Relaxed structures from a DFT study of Pt on Zn's site in MgZn7Se8 (F-43m)

They can include metastable forms and reference structures, such as a clean host or a free molecule. Learned potentials proposed many of the starting structures, and made any amorphous part.

A periodic cell (Mg4PtSe32Zn27, charge -2), relaxed in r2SCAN with forces of up to 0.18 eV/Å left:
64
Lattice="0 11.4043 0 -11.4043 0 0 0 0 11.4043" pbc="T T T"
Mg -11.353 0.041 0.033
Zn -8.59 2.788 0.029
Zn -8.589 8.528 0
Zn -2.768 2.877 0.076
Zn -0.064 5.612 0.093
Se -4.312 1.417 1.38
Se -7.161 4.246 1.427
Se -9.997 7.121 1.441
Se -7.081 9.917 1.383
Se -1.468 9.947 1.432
Se -9.922 1.459 1.497
Se -4.236 7.142 1.463
Se -1.357 4.177 1.564
Zn -8.5 11.384 2.746
Zn -5.717 2.853 2.838
Zn -2.8 5.66 2.822
Zn -2.974 11.317 2.8
Zn -8.556 5.678 2.859
Zn -5.728 8.489 2.875
Zn -0.012 8.586 2.87
Pt -0.03 2.539 3.427
Se -7.134 1.445 4.238
Se -1.452 7.164 4.246
Se -9.922 10.005 4.236
Se -9.825 4.254 4.287
Se -4.32 4.319 4.27
Se -7.161 7.126 4.303
Se -4.295 9.854 4.262
Se -1.827 1.235 4.406
Zn -10.895 0.74 5.032
Mg -11.386 5.636 5.645
Zn -8.446 2.928 5.741
Zn -2.951 2.871 5.723
Zn -5.7 5.739 5.721
Zn -8.593 8.561 5.731
Mg -5.683 11.398 5.702
Zn -2.78 8.593 5.766
Se -9.893 1.491 7.146
Se -1.477 4.234 7.146
Se -4.245 7.13 7.141
Se -1.348 10.03 7.08
Se -4.284 1.44 7.23
Se -7.055 4.317 7.204
Se -9.983 7.146 7.169
Se -7.155 9.93 7.171
Zn -0.016 2.841 8.545
Zn -0.099 8.562 8.523
Zn -2.788 11.344 8.511
Zn -5.694 2.821 8.626
Zn -8.59 5.698 8.571
Zn -2.844 5.676 8.572
Zn -5.689 8.529 8.563
Zn -8.581 11.37 8.554
Se -7.167 7.153 9.948
Se -9.975 9.914 9.939
Se -7.15 1.394 9.975
Se -1.453 1.448 9.951
Se -4.211 4.223 9.984
Se -9.995 4.264 9.993
Se -1.421 7.083 10.005
Se -4.256 9.961 9.965
Mg -5.69 5.696 11.397
Zn -2.845 8.523 11.398
Zn -5.704 11.381 11.366

A periodic cell (Mg4PtSe32Zn27, charge -1, atomic moments summing to 0.8 μB), relaxed in r2SCAN with forces of up to 0.16 eV/Å left:
64
Lattice="0 11.4043 0 -11.4043 0 0 0 0 11.4043" pbc="T T T"
Zn -5.692 0.008 0.014
Zn -8.53 2.847 0.027
Zn -8.581 8.56 0.01
Zn -2.829 8.583 0.003
Mg -11.373 0.078 0.066
Se -1.498 4.363 1.34
Se -4.257 1.429 1.421
Se -7.111 4.267 1.439
Se -9.975 7.115 1.426
Se -4.259 7.209 1.445
Se -7.124 9.976 1.418
Se -9.876 1.503 1.503
Se -1.443 9.969 1.469
Zn -5.676 2.861 2.841
Pt -0.143 2.851 2.839
Zn -2.872 5.715 2.814
Zn -8.525 0.025 2.851
Zn -8.539 5.672 2.857
Zn -5.732 8.549 2.866
Zn -11.383 8.564 2.851
Zn -2.861 11.403 2.89
Se -9.885 4.191 4.197
Se -1.442 7.151 4.221
Se -7.098 1.45 4.252
Se -4.259 4.282 4.274
Se -7.132 7.124 4.287
Se -4.249 9.907 4.252
Se -9.966 9.998 4.277
Se -1.489 1.355 4.355
Mg -11.376 5.634 5.625
Zn -8.526 2.849 5.676
Zn -2.867 2.813 5.71
Zn -5.695 5.691 5.693
Zn -8.581 8.543 5.7
Zn -2.825 8.527 5.698
Mg -5.675 11.384 5.721
Zn -0.033 11.396 5.714
Se -9.965 1.425 7.112
Se -1.445 4.233 7.14
Se -7.126 4.284 7.127
Se -9.972 7.14 7.14
Se -4.279 7.132 7.122
Se -1.431 9.958 7.148
Se -4.252 1.447 7.201
Se -7.184 9.944 7.161
Zn -11.384 2.852 8.545
Zn -8.581 5.693 8.545
Zn -2.83 5.702 8.524
Zn -5.717 8.557 8.549
Zn -8.579 -0.001 8.566
Zn -2.825 0.002 8.579
Zn -5.733 2.837 8.556
Zn -11.402 8.551 8.554
Se -4.259 4.258 9.896
Se -7.188 7.174 9.932
Se -7.128 1.412 9.981
Se -1.443 1.48 9.955
Se -9.972 4.276 9.992
Se -1.437 7.154 9.954
Se -9.971 9.963 9.966
Se -4.278 9.983 9.975
Zn -2.871 2.889 11.39
Mg -5.684 5.733 11.374
Zn -0.031 5.714 11.391

A periodic cell (Mg4PtSe32Zn27, charge +1, atomic moments summing to 0.8 μB), relaxed in r2SCAN with forces of up to 0.14 eV/Å left:
64
Lattice="0 11.4043 0 -11.4043 0 0 0 0 11.4043" pbc="T T T"
Mg -11.394 0.068 0.011
Zn -11.379 5.673 0.006
Zn -8.579 8.54 0.004
Zn -2.819 8.588 0.027
Zn -5.702 11.379 0.005
Se -4.289 1.427 1.417
Se -9.795 1.611 1.362
Se -1.399 4.187 1.428
Se -7.093 4.297 1.427
Se -9.99 7.117 1.436
Se -7.148 9.978 1.424
Se -4.196 7.175 1.478
Se -1.436 10.012 1.477
Zn -5.687 2.877 2.834
Zn -8.544 5.678 2.807
Zn -11.394 8.584 2.838
Zn -8.538 0.031 2.867
Zn -2.892 0.015 2.859
Pt -0.014 2.643 2.868
Zn -2.837 5.675 2.88
Zn -5.721 8.535 2.866
Se -7.122 1.469 4.232
Se -9.914 4.13 4.194
Se -1.424 7.154 4.214
Se -4.236 9.923 4.246
Se -4.292 4.298 4.288
Se -7.173 7.122 4.271
Se -9.998 10.04 4.26
Se -1.56 1.486 4.404
Zn -0.01 0.026 5.738
Zn -8.503 2.795 5.741
Zn -5.717 5.739 5.701
Mg -0.009 5.654 5.664
Zn -2.83 8.524 5.693
Zn -8.583 8.583 5.684
Mg -5.691 11.391 5.701
Zn -2.971 2.913 5.828
Se -9.97 1.429 7.145
Se -7.13 4.297 7.118
Se -4.276 7.143 7.128
Se -9.969 7.166 7.117
Se -7.177 9.948 7.143
Se -1.427 9.97 7.125
Se -4.282 1.438 7.218
Se -1.463 4.266 7.178
Zn -11.392 2.877 8.549
Zn -8.555 5.751 8.518
Zn -5.709 8.579 8.541
Zn -5.716 2.871 8.57
Zn -2.841 5.74 8.566
Zn -0.014 8.539 8.568
Zn -8.566 11.375 8.559
Zn -2.848 11.376 8.57
Se -1.448 1.47 9.918
Se -9.953 4.315 9.94
Se -4.23 4.264 9.941
Se -7.169 7.191 9.928
Se -7.107 1.404 9.956
Se -1.416 7.124 10.021
Se -9.962 9.953 9.968
Se -4.269 9.966 9.991
Zn -8.417 2.968 11.284
Zn -2.881 2.808 11.364
Mg -5.659 5.774 11.376

A periodic cell (Mg4PtSe32Zn27, charge +1, atomic moments summing to 2.3 μB), relaxed in r2SCAN with forces of up to 0.18 eV/Å left:
64
Lattice="0 11.4043 0 -11.4043 0 0 0 0 11.4043" pbc="T T T"
Se -4.288 1.421 1.419
Se -1.463 4.31 1.39
Se -9.98 7.131 1.425
Se -7.134 9.971 1.417
Se -9.904 1.448 1.45
Se -7.149 4.249 1.453
Se -4.243 7.176 1.455
Se -1.454 9.941 1.452
Zn -5.698 2.855 2.848
Pt -0.012 2.875 2.832
Zn -8.519 5.734 2.817
Zn -0.007 8.55 2.849
Zn -2.872 11.377 2.813
Zn -2.888 5.733 2.886
Zn -5.702 8.56 2.868
Zn -8.523 11.368 2.892
Se -7.149 1.461 4.241
Se -1.462 7.169 4.24
Se -4.229 9.949 4.248
Se -1.434 1.417 4.284
Se -9.901 4.254 4.257
Se -4.288 4.285 4.28
Se -7.131 7.136 4.286
Se -9.975 9.964 4.275
Zn -8.522 2.808 5.739
Zn -2.873 2.889 5.727
Zn -5.708 5.713 5.718
Mg -0.021 5.719 5.71
Zn -2.857 8.547 5.715
Zn -8.552 8.553 5.728
Zn -11.364 11.377 5.726
Mg -5.692 11.402 5.705
Se -9.975 1.426 7.14
Se -7.133 4.284 7.135
Se -4.281 7.135 7.133
Se -1.429 9.988 7.118
Se -4.229 1.454 7.157
Se -1.453 4.249 7.162
Se -9.948 7.16 7.163
Se -7.156 9.951 7.157
Zn -5.702 2.833 8.545
Zn -2.855 5.707 8.543
Zn -0.007 8.559 8.546
Zn -0.007 2.853 8.553
Zn -8.561 5.713 8.565
Zn -5.714 8.556 8.552
Zn -8.554 11.381 8.555
Zn -2.854 11.395 8.557
Se -1.46 1.463 9.938
Se -4.244 4.245 9.931
Se -7.162 7.164 9.941
Se -9.951 9.945 9.945
Se -7.132 1.418 9.971
Se -9.981 4.275 9.974
Se -1.434 7.136 9.969
Se -4.28 9.977 9.969
Zn -2.889 2.814 11.373
Zn -8.52 2.885 11.373
Zn -11.38 5.736 11.369
Mg -5.697 5.712 11.394
Zn -8.563 8.542 11.388
Zn -2.856 8.563 11.394
Zn -5.709 11.389 11.392
Mg -0.022 11.398 11.39

A periodic cell (Mg4PtSe32Zn27, charge +3, atomic moments summing to 0.7 μB), relaxed in r2SCAN:
64
Lattice="0 11.4043 0 -11.4043 0 0 0 0 11.4043" pbc="T T T"
Zn -2.836 8.544 0.007
Mg -0.035 11.393 0
Se -4.285 1.414 1.425
Se -1.424 4.266 1.435
Se -9.975 7.123 1.429
Se -7.143 9.971 1.429
Se -9.905 1.503 1.496
Se -7.134 4.244 1.458
Se -4.227 7.16 1.465
Se -1.444 9.935 1.472
Pt -11.398 2.875 2.837
Zn -5.691 2.85 2.849
Zn -8.493 5.744 2.792
Zn 0 8.529 2.85
Zn -2.896 11.346 2.802
Zn -2.898 5.741 2.933
Zn -5.695 8.546 2.882
Zn -8.512 11.349 2.94
Se -7.141 1.462 4.243
Se -1.414 1.45 4.25
Se -9.901 4.215 4.203
Se -1.451 7.164 4.246
Se -4.286 4.274 4.286
Se -7.129 7.119 4.292
Se -4.226 9.935 4.258
Se -9.984 9.959 4.28
Zn -5.702 5.706 5.738
Mg -0.03 5.707 5.716
Zn -8.55 8.539 5.734
Zn -2.85 8.536 5.731
Zn -11.358 11.356 5.748
Mg -5.687 11.389 5.721
Zn -8.511 2.772 5.756
Zn -2.896 2.896 5.756
Se -9.982 1.423 7.141
Se -7.138 4.275 7.138
Se -4.269 7.121 7.146
Se -1.423 9.977 7.133
Se -4.227 1.447 7.175
Se -1.437 4.223 7.163
Se -9.943 7.146 7.166
Se -7.158 9.937 7.168
Zn -2.83 5.686 8.542
Zn -11.4 2.847 8.572
Zn -5.695 2.823 8.566
Zn -8.556 5.712 8.578
Zn -5.709 8.538 8.57
Zn -0.009 8.539 8.569
Zn -8.552 11.372 8.562
Zn -2.852 11.378 8.574
Se -1.451 1.459 9.943
Se -4.223 4.243 9.943
Se -7.134 1.411 9.987
Se -9.979 4.272 9.984
Se -1.429 7.11 9.988
Se -7.16 7.159 9.95
Se -9.947 9.948 9.96
Se -4.269 9.961 9.99
Zn -2.899 2.773 11.364
Zn -8.498 2.911 11.364
Zn -11.359 5.73 11.376
Mg -5.689 5.71 11.396
Zn -8.56 8.536 11.388
Zn -5.709 11.37 11.399

A periodic cell (Mg4PtSe32Zn27, charge -2), relaxed in r2SCAN with forces of up to 0.19 eV/Å left:
64
Lattice="0 11.4043 0 -11.4043 0 0 0 0 11.4043" pbc="T T T"
Zn -8.573 2.857 0.025
Mg -5.716 5.725 0.011
Zn -8.607 8.501 0.037
Se -7.128 10.066 1.316
Se -4.237 1.407 1.361
Se -9.949 1.451 1.448
Se -1.431 4.304 1.386
Se -9.986 7.085 1.415
Se -4.16 7.178 1.379
Se -1.419 9.968 1.421
Se -7.11 4.193 1.465
Zn -5.519 8.724 2.666
Zn -2.781 0.035 2.806
Zn -5.6 2.813 2.832
Zn -11.403 2.88 2.791
Zn -11.312 8.576 2.805
Zn -2.874 5.677 2.881
Zn -8.601 11.347 2.882
Zn -7.889 5.221 3.553
Se -7.233 7.552 3.807
Se -7.161 1.447 4.216
Se -1.43 1.495 4.237
Se -1.453 7.186 4.205
Se -4.159 10.007 4.209
Se -9.958 4.186 4.263
Se -4.362 4.348 4.261
Se -9.98 9.963 4.295
Pt -6.398 5.895 5.485
Zn -2.914 2.938 5.613
Zn -0.015 11.375 5.585
Mg -11.379 5.74 5.65
Zn -2.885 8.499 5.717
Mg -5.713 11.378 5.664
Zn -8.581 2.785 5.75
Zn -7.899 7.867 6.111
Se -4.379 7.109 7.037
Se -10.028 1.372 7.122
Se -4.245 1.48 7.106
Se -1.462 4.272 7.104
Se -1.432 9.991 7.085
Se -7.181 4.229 7.154
Se -9.949 7.134 7.192
Se -7.104 9.918 7.195
Zn -2.925 5.745 8.439
Zn -2.84 0.031 8.491
Zn -5.698 2.874 8.518
Zn 0.001 2.883 8.511
Zn 0.001 8.588 8.518
Zn -8.565 11.37 8.522
Zn -8.582 5.633 8.589
Zn -5.605 8.54 8.578
Se -7.158 1.464 9.925
Se -1.459 1.49 9.901
Se -4.246 4.274 9.919
Se -1.449 7.144 9.885
Se -7.166 7.164 9.935
Se -9.942 9.943 9.928
Se -10.021 4.264 10.015
Se -4.23 10.027 9.964
Zn -5.726 0.05 11.323
Mg -11.398 0.027 11.355
Zn -2.845 2.886 11.37
Zn -0.019 5.805 11.397
Zn -2.786 8.587 11.351

A periodic cell (Mg4PtSe32Zn27, charge -2), relaxed in r2SCAN with forces of up to 0.15 eV/Å left:
64
Lattice="0 11.4043 0 -11.4043 0 0 0 0 11.4043" pbc="T T T"
Zn -5.606 0.001 0.03
Zn -8.511 2.816 0.026
Mg -5.672 5.679 0.034
Zn -2.892 2.759 0.058
Se -1.372 4.24 1.383
Se -10.03 7.163 1.37
Se -1.461 9.944 1.445
Se -7.111 9.98 1.399
Se -9.941 1.445 1.456
Se -4.331 1.443 1.472
Se -7.212 4.288 1.477
Se -4.219 7.163 1.48
Zn -8.523 0.003 2.827
Zn -2.895 0.032 2.794
Zn -2.746 5.732 2.827
Zn -8.611 5.798 2.824
Zn -11.39 8.59 2.844
Zn -11.4 2.835 2.88
Zn -5.737 8.538 2.883
Zn -6.252 3.598 3.622
Se -9.936 4.238 4.245
Se -3.912 4.151 4.163
Se -7.155 7.131 4.236
Se -4.223 9.934 4.239
Se -1.365 1.341 4.277
Se -7.206 1.449 4.292
Se -1.399 7.199 4.25
Se -9.938 9.979 4.263
Pt -5.76 5.301 5.336
Mg -5.661 0.022 5.69
Zn -2.73 2.81 5.74
Mg -11.385 5.698 5.71
Zn -8.502 8.527 5.671
Zn -2.907 8.477 5.738
Zn -11.379 11.338 5.713
Zn -8.602 2.812 5.802
Se -4.333 6.998 7.025
Se -1.427 9.94 7.126
Se -10.011 1.363 7.182
Se -4.207 1.468 7.174
Se -7.16 4.225 7.152
Se -1.396 4.237 7.217
Se -9.909 7.158 7.163
Se -7.12 9.938 7.151
Zn -8.521 5.648 8.547
Zn -2.905 5.713 8.513
Zn -11.394 8.523 8.543
Zn -5.638 8.456 8.469
Zn -11.386 2.824 8.609
Zn -5.731 2.868 8.553
Zn -8.512 11.373 8.564
Zn -2.85 11.369 8.557
Se -7.126 7.139 9.943
Se -9.931 9.922 9.937
Se -7.099 1.387 9.998
Se -1.46 1.427 9.955
Se -9.941 4.245 10.001
Se -4.224 4.218 9.963
Se -1.422 7.104 9.958
Se -4.268 9.926 9.954
Zn -11.402 5.665 11.37
Zn -8.52 8.535 11.392
Zn -2.839 8.525 11.394
Mg -11.391 11.382 11.396

A periodic cell (Mg4PtSe32Zn27, charge -1, atomic moments summing to 0.8 μB), relaxed in r2SCAN with forces of up to 0.17 eV/Å left:
64
Lattice="0 11.4043 0 -11.4043 0 0 0 0 11.4043" pbc="T T T"
Se -4.248 1.433 1.405
Se -9.945 1.471 1.449
Se -7.151 4.232 1.407
Se -1.422 4.29 1.445
Se -9.985 7.126 1.378
Se -4.208 7.179 1.425
Se -7.124 10.014 1.37
Se -1.432 9.957 1.446
Zn -2.819 0.021 2.845
Zn -5.684 2.863 2.829
Zn -8.522 5.714 2.806
Zn 0.001 8.526 2.835
Zn -5.653 8.633 2.772
Zn -8.554 11.399 2.826
Zn -11.384 2.875 2.863
Zn -2.891 5.699 2.886
Se -7.121 7.233 4.081
Se -7.147 1.448 4.205
Se -9.906 4.262 4.223
Se -1.46 7.167 4.243
Se -4.199 9.961 4.227
Se -1.419 1.46 4.274
Se -4.356 4.308 4.277
Se -9.972 9.971 4.252
Pt -6.122 5.576 5.581
Zn -11.395 0.002 5.681
Mg -5.68 0.006 5.68
Zn -8.521 2.85 5.68
Zn -2.888 2.911 5.677
Mg -11.382 5.707 5.681
Zn -8.491 8.533 5.654
Zn -2.87 8.528 5.757
Se -9.974 1.413 7.102
Se -1.452 4.265 7.143
Se -9.886 7.147 7.132
Se -4.284 7.114 7.089
Se -7.126 9.937 7.14
Se -1.384 9.982 7.115
Se -4.214 1.458 7.152
Se -7.156 4.101 7.24
Zn -11.393 2.858 8.518
Zn -8.515 5.666 8.548
Zn -2.873 5.771 8.507
Zn -11.36 8.536 8.52
Zn -5.616 8.53 8.515
Zn -8.531 11.392 8.515
Zn -2.816 11.401 8.534
Zn -5.655 2.799 8.616
Se -1.434 1.47 9.93
Se -4.198 4.253 9.94
Se -7.133 7.168 9.917
Se -9.922 9.944 9.919
Se -7.121 1.389 9.986
Se -9.983 4.272 9.971
Se -1.391 7.138 9.953
Se -4.24 9.993 9.967
Mg -11.379 0.002 11.381
Zn -5.669 0.002 11.385
Zn -8.551 2.838 11.374
Zn -2.818 2.868 11.402
Mg -5.679 5.708 11.382
Zn -0.017 5.689 11.387
Zn -8.533 8.54 11.376
Zn -2.812 8.56 11.376

A periodic cell (Mg8PtSe64Zn55, charge +2, atomic moments summing to 1.5 μB), relaxed in r2SCAN:
128
Lattice="-11.4043 0 11.4043 0 11.4043 11.4043 -11.4043 11.4043 0" pbc="T T T"
Zn -2.835 2.84 0.01
Mg -5.696 5.696 0.017
Zn -8.57 8.567 0.01
Zn -2.83 0.025 2.827
Zn -0.015 2.838 2.829
Zn -11.395 8.568 2.836
Zn -8.579 11.383 2.827
Zn -5.703 2.855 2.856
Zn -8.549 5.702 2.858
Zn -2.856 5.703 2.855
Zn -5.703 8.549 2.854
Se -4.28 4.275 4.277
Se -7.129 7.126 4.277
Se -9.981 9.966 4.276
Se -12.835 12.835 4.275
Zn -8.595 14.213 5.648
Mg -5.703 0.017 5.703
Zn -8.549 2.857 5.705
Zn -2.86 2.858 5.702
Mg -11.389 5.695 5.711
Zn -5.704 5.704 5.704
Mg -0.015 5.698 5.697
Zn -8.552 8.548 5.703
Zn -2.855 8.549 5.705
Zn -14.223 8.601 5.655
Zn -11.408 11.405 5.673
Mg -5.701 11.384 5.705
Se -7.13 4.275 7.129
Se -4.278 7.128 7.13
Se -12.831 9.979 7.132
Se -9.985 12.825 7.132
Se -9.943 7.159 7.162
Se -7.162 9.938 7.164
Se -15.65 12.868 7.162
Se -12.871 15.65 7.16
Zn -5.706 2.857 8.549
Zn -2.859 5.705 8.549
Zn -11.422 14.264 8.546
Zn -8.582 0.024 8.577
Zn -11.395 2.837 8.575
Zn -14.23 5.676 8.58
Zn -8.551 5.703 8.552
Zn -11.394 8.549 8.552
Zn -17.153 8.604 8.588
Zn -5.702 8.55 8.554
Zn -0.016 8.575 8.573
Zn -14.26 11.424 8.55
Zn -8.55 11.392 8.551
Zn -2.826 11.383 8.579
Zn -5.652 14.21 8.595
Zn -8.581 17.162 8.579
Se -7.162 7.16 9.943
Se -9.945 9.945 9.947
Se -12.861 12.868 9.949
Se -15.649 15.648 9.941
Se -9.98 4.273 9.976
Se -12.83 7.13 9.98
Se -15.677 9.982 9.981
Se -4.275 9.971 9.981
Se -18.538 12.833 9.977
Se -7.132 12.824 9.986
Se -9.976 15.68 9.976
Se -12.835 18.53 9.977
Zn -8.578 2.838 11.391
Zn -11.404 5.688 11.406
Mg -5.709 5.697 11.39
Zn -14.257 8.55 11.416
Zn -8.55 8.55 11.396
Zn -2.837 8.572 11.392
Zn -17.135 11.408 11.404
Mg -11.404 11.403 11.405
Zn -5.679 11.403 11.409
Zn -14.263 14.263 11.39
Zn -8.548 14.261 11.419
Zn -11.408 17.143 11.405
Mg -11.406 22.804 11.406
Se -12.835 4.274 12.831
Se -9.979 7.132 12.832
Se -18.535 9.967 12.829
Se -7.133 9.979 12.834
Se -15.677 12.826 12.828
Se -4.276 12.833 12.83
Se -18.576 15.64 12.849
Se -12.836 15.679 12.839
Se -9.977 18.528 12.834
Se -15.648 18.567 12.85
Se -15.648 7.16 12.867
Se -12.862 9.946 12.865
Se -21.359 12.853 12.857
Se -9.949 12.867 12.863
Se -7.162 15.647 12.868
Se -12.862 21.346 12.861
Zn -8.578 5.676 14.228
Zn -5.656 8.6 14.221
Zn -17.159 14.215 14.216
Zn -14.231 17.161 14.231
Zn -11.416 8.549 14.26
Zn -14.259 11.392 14.261
Zn -8.551 11.422 14.261
Zn -11.39 14.261 14.265
Se -15.647 9.938 15.649
Se -18.575 12.831 15.639
Se -7.162 12.867 15.65
Se -21.362 15.642 15.638
Se -15.64 21.373 15.638
Se -12.869 7.16 15.65
Se -9.981 9.982 15.677
Se -12.825 12.824 15.679
Se -15.687 15.644 15.695
Se -9.942 15.647 15.65
Se -18.524 18.538 15.694
Se -12.852 18.563 15.652
Zn -11.404 11.405 17.135
Pt -17.104 17.075 17.108
Zn -8.593 8.605 17.156
Zn -14.212 14.208 17.164
Se -12.831 9.97 18.535
Se -9.98 12.834 18.535
Se -18.522 15.647 18.525
Se -15.692 18.536 18.524
Se -15.638 12.831 18.579
Se -12.852 15.642 18.575
Se -21.366 18.568 18.567
Se -18.576 21.375 18.575
Se -12.859 12.854 21.358
Se -15.641 15.642 21.36
Se -18.563 18.564 21.361
Se -21.355 21.346 21.355

A periodic cell (Mg8PtSe64Zn55, atomic moments summing to 1.5 μB), relaxed in r2SCAN with forces of up to 0.10 eV/Å left:
128
Lattice="-11.4043 0 11.4043 0 11.4043 11.4043 -11.4043 11.4043 0" pbc="T T T"
Mg -5.697 5.69 0.009
Zn -2.825 0.019 2.84
Zn -11.405 8.554 2.849
Zn -5.698 2.851 2.851
Zn -8.554 5.703 2.852
Zn -5.699 8.551 2.852
Se -4.272 4.274 4.275
Se -7.128 7.126 4.276
Se -9.978 9.974 4.275
Se -12.81 12.845 4.272
Mg -5.696 0.001 5.695
Zn -8.548 2.857 5.696
Zn -2.845 2.854 5.7
Zn -5.699 5.704 5.701
Zn -8.555 8.552 5.702
Zn -11.422 11.388 5.695
Mg -5.697 11.389 5.711
Zn -8.537 14.231 5.726
Se -7.125 4.278 7.126
Se -4.272 7.126 7.129
Se -12.86 9.956 7.117
Se -9.995 12.81 7.136
Se -9.949 7.158 7.158
Se -7.164 9.938 7.166
Se -15.644 12.864 7.155
Se -12.856 15.646 7.161
Zn -8.544 0.012 8.543
Zn -11.399 2.859 8.548
Zn -5.692 2.86 8.545
Zn -8.548 5.71 8.548
Zn -11.424 8.541 8.541
Zn -2.844 5.705 8.551
Zn -5.698 8.553 8.556
Zn -14.263 11.401 8.551
Zn -8.564 11.389 8.557
Zn -11.415 14.249 8.56
Zn -8.536 17.081 8.574
Zn -5.652 14.149 8.655
Se -7.159 7.162 9.947
Se -9.969 9.931 9.939
Se -15.642 15.651 9.944
Se -9.975 4.282 9.973
Se -12.856 7.117 9.963
Se -15.692 9.964 9.968
Se -4.264 9.974 9.977
Se -18.524 12.836 9.972
Se -7.152 12.784 10.023
Se -12.874 12.855 9.953
Se -9.993 15.671 9.994
Se -12.81 18.533 9.963
Zn -14.223 2.85 11.417
Zn -8.545 2.861 11.396
Zn -11.41 5.708 11.392
Mg -5.696 5.705 11.402
Zn -19.952 8.554 11.4
Zn -14.262 8.551 11.4
Zn -8.562 8.553 11.394
Mg -22.789 11.404 11.399
Zn -17.108 11.407 11.402
Mg -11.411 11.396 11.408
Zn -5.684 11.394 11.415
Zn -14.262 14.259 11.41
Zn -8.566 14.252 11.421
Zn -11.421 17.113 11.42
Zn -14.229 19.964 11.387
Se -12.809 4.277 12.843
Se -9.989 7.133 12.821
Se -18.529 9.974 12.831
Se -7.152 10.009 12.801
Se -15.692 12.838 12.843
Se -4.264 12.833 12.83
Se -9.978 18.531 12.831
Se -15.633 18.577 12.841
Se -15.645 7.154 12.866
Se -12.876 9.942 12.865
Se -21.336 12.868 12.86
Se -9.971 12.867 12.875
Se -7.164 15.642 12.867
Se -18.56 15.651 12.86
Se -12.858 15.689 12.851
Se -12.848 21.354 12.856
Zn -8.535 5.726 14.238
Zn -5.661 8.639 14.169
Zn -14.249 5.704 14.259
Zn -11.409 8.555 14.255
Zn -19.954 11.406 14.254
Zn -14.262 11.408 14.259
Zn -8.564 11.419 14.258
Zn -22.767 14.275 14.264
Zn -17.12 14.271 14.276
Zn -11.424 14.267 14.267
Zn -14.297 17.121 14.285
Se -7.159 12.863 15.646
Se -9.947 15.649 15.648
Se -12.867 18.561 15.65
Se -18.517 18.66 15.552
Se -15.631 21.372 15.632
Se -12.852 7.152 15.654
Se -15.643 9.937 15.651
Se -9.99 9.987 15.676
Se -18.559 12.849 15.658
Se -12.854 12.843 15.691
Se -21.299 15.657 15.664
Se -15.739 15.715 15.733
Zn -14.247 8.549 17.107
Zn -8.534 8.572 17.084
Zn -11.412 11.417 17.105
Zn -14.289 14.275 17.122
Mg -22.791 17.099 17.109
Pt -17.39 17.098 17.116
Mg -11.408 17.102 17.107
Zn -14.296 19.929 17.091
Se -12.808 9.96 18.532
Se -9.976 12.836 18.527
Se -21.299 18.544 18.549
Se -15.742 18.48 18.49
Se -15.632 12.832 18.58
Se -12.871 15.648 18.566
Se -18.559 21.354 18.559
Se -18.505 15.532 18.675
Zn -14.292 17.096 19.937
Zn -22.764 19.943 19.938
Zn -17.12 19.938 19.94
Zn -14.223 11.388 19.962
Se -12.845 12.862 21.349
Se -21.333 21.35 21.34
Se -15.632 15.63 21.373
Se -18.559 18.553 21.359
